First-principles data

Sr2NiTeO6 (space group I4/m), neutral Sr vacancy, 30-atom cell by DFT (PBEsol) (remark: not the ground state; doubtful: the moment doesn't fit the electron count, so bands are partly filled on this k-mesh) → theoretical ε(lowest unoccupied) − ε(highest occupied) 0.000 eV
ordered Zr$_{0.2}$Ti$_{0.8}$(101) slab (space group I4/m), 10.5 Å film by HSE06 hybrid DFT → theoretical band-gap energy 0.00 eV
SmCo2Ge2(101) (space group I4/mmm), 11.0 Å film by DFT (PBEsol) → DOS within ~0.2 eV of E$_F$ 2.408 states/eV per atom, spin polarization around the Fermi energy 67.39 %, maximum local spin moment 5.601 Bohr magnetons
Pt$_9$CuZn$_2$ (space group P4/mmm) by r2SCAN meta-GGA → DOS within ~0.4 eV of E$_F$ 0.733 states/eV per atom
CaYPd$_6$ (space group P$\bar{6}$m2), neutral Ca on the Pd site (CaPd) (site 2 of 2), 24-atom cell, from the pure elements by r2SCAN meta-GGA → defect formation energy -0.09 eV
TaW$_4$Mo (space group P$\bar{3}$m1) by HSE06 hybrid DFT → theoretical band-gap energy 0.00 eV
MgYNi$_2$Si$_2$ (space group P$\bar{3}$m1) by MACE-MPA-0 (machine-learned potential) → lowest optical phonon frequency at Γ (imaginary shown as negative) 85.69 cm-1
GdNiAl (space group P$\bar{6}$2m), substitutional Lu impurity at the Gd site (LuGd), 1 in 9 by DFT (PBEsol) → DOS within ~0.4 eV of E$_F$ 0.727 states/eV per atom, spin polarization around the Fermi energy -0.62 %, total spin magnetic moment of the cell 57.35 Bohr magnetons, maximum local spin moment 7.003 Bohr magnetons
BaMgLa$_2$O$_5$ (space group Immm), neutral La-site vacancy (VLa), 45-atom cell by TASK → total spin magnetic moment of the cell 2.998 Bohr magnetons, maximum local spin moment 0.504 Bohr magnetons
NaICl$_2$(10$\bar{1}$0) slab (space group P6$_3$/mmc), 15.2 Å film by DFT (PBEsol) → surface energy per unit area 0.08 J/m^2
RuRh6Pd (space group P4/mmm), neutral Rh vacancy (next to 2 Pd, 8 Rh and 2 Ru), 32-atom cell, from the pure elements by r2SCAN meta-GGA → defect formation energy 1.84 eV
magnesium boron nitride (space group P6$_3$/mmc) by DFT-LDA → theoretical maximum gap around the Fermi energy 1.292 eV, theoretical ε(lowest unoccupied) − ε(highest occupied) 1.292 eV